Formula & Symmetry & Case & Functional & Remark & Trap level Et − Ev (2+/1+) [eV] & Pressure coefficient of the (+2/+1) transition level relative to the valence band maximum [meV/GPa] & Pressure coefficient of EC − ε(+2/+1) [meV/GPa] \\
\hline
wurtzite BeO & P63mc & vacancy of O, in its lowest form at each charge & hybrid DFT (HSE06) & not checked against measurements & 3.96 & -24 & 74 \\